{"compound": "InGaB4", "space_group": "Immm", "method": "MACE-MPA-0 (machine-learned potential)", "remark": "doubtful: it relaxed to a cell whose proportions differ from the given one's by over 8%; without LO-TO splitting", "maximum zone-center phonon frequency (no LO-TO splitting) [cm-1]": 688}
{"compound": "CTe2", "space_group": "Pbcn", "system": "at 1 GPa", "method": "PET-MAD-S 1.6+D3(BJ) (machine-learned potential)", "remark": "doubtful: it relaxed to a cell whose proportions differ from the given one's by over 8%; without LO-TO splitting", "maximum zone-center phonon frequency (no LO-TO splitting) [cm-1]": 1059}
{"compound": "Al5 Rh2 Ta1", "space_group": "No. 139", "method": "PET-OMat-S (machine-learned potential)", "remark": "without LO-TO splitting", "maximum zone-center phonon frequency (no LO-TO splitting) [cm-1]": 351}
{"compound": "Cd3 Fe1 Ir4", "space_group": "No. 123", "method": "PBEsol", "remark": "without LO-TO splitting", "maximum zone-center phonon frequency (no LO-TO splitting) [cm-1]": 238}
{"compound": "Co4 Fe1 Pt4", "space_group": "No. 139", "method": "PET-OMat-S (machine-learned potential)", "remark": "without LO-TO splitting", "maximum zone-center phonon frequency (no LO-TO splitting) [cm-1]": 253}
{"compound": "MnCo3Pd2Ni2", "space_group": "P-4m2", "method": "PBEsol", "remark": "without LO-TO splitting", "maximum zone-center phonon frequency (no LO-TO splitting) [cm-1]": 261}
{"compound": "Ge1 Ni2 Pd2 Sn1", "space_group": "No. 12", "method": "PBEsol", "remark": "without LO-TO splitting", "maximum zone-center phonon frequency (no LO-TO splitting) [cm-1]": 281}
{"compound": "Cu2 Ge2 U1", "space_group": "No. 129", "method": "PET-OMat-S (machine-learned potential)", "remark": "without LO-TO splitting", "maximum zone-center phonon frequency (no LO-TO splitting) [cm-1]": 268}